When MgCuNi₂C [#123] is calculated with MVS, the density of states within about 0.2 eV of the Fermi level is 0.502 states/eV per atom.